Task: estimate the RPBE result for the (010) surface plane of Ga₃P₂Sb [Imm2, no. 44] (18.2 Å thick film).
Answer: EA 3.8 eV

Task: estimate the PBEsol result for a cobalt-for-silicon substitution (next to 1 Si and 3 Sn) in ordered Si₀.₅Sn₀.₅ [P3m1, no. 156] (1-in-12 replacement).
Answer: electronic density of states near the Fermi level (within about 0.4 eV) 0.314 states/eV per atom